Calculated properties

Al-substituted rutile TiO$_2$ (8-f.u. supercell, 2 Al_Ti, 1 oxygen vacancy), lowest-energy config. found, (110) film, ε$_{biaxial}$ = +1%, SG Cm by r2SCAN+rVV10 (remark: not checked against measurements) => mean bond length of Al 1.883 Å, shortest bond of Al 1.785 Å, effective coordination number of Al 5.4, largest displacement of Al from its ideal site 0.29 Å, mean bond length of Ti 1.936 Å, shortest bond of Ti 1.757 Å
the 180° domain wall on (11-20) in wurtzite AlN, the armchair inversion boundary, at -4% biaxial strain across the polar axis by r2SCAN+rVV10 => mean bond length of Al (inside a domain) 1.851 Å, mean bond length of Al (at the wall) 1.840 Å, mean bond length of Al (at the moving wall's transition state) 1.835 Å
Al-substituted rutile TiO$_2$ (16-f.u. supercell, 2 Al_Ti, 1 oxygen vacancy), lowest-energy config. found, (110) film, ε$_{biaxial}$ = +1%, SG Cm by r2SCAN+rVV10 (remark: not checked against measurements; the rutile cell can't hold a distortion that may lower it; for one orientation of the dopants) => mean bond length of Al 1.911 Å, shortest bond of Al 1.871 Å, effective coordination number of Al 5.9, largest displacement of Al from its ideal site 0.07 Å, mean bond length of Ti 1.942 Å, shortest bond of Ti 1.758 Å